Calculated properties

Calculations on Si-Si scission by HF₂⁻(aq) (Si model cluster: SiH₂(OH)-SiH(SiH₃)₂) (3 extra explicit H2O, [etchant] = 1 M, associative pathway) with ωB97M-V/SMD//B3LYP-D4 (remark: this method missed its lab check) yield an INT2 electronic energy relative to infinitely separated reactants (bond broken, new substituent on the central atom) of -35.5 kJ/mol.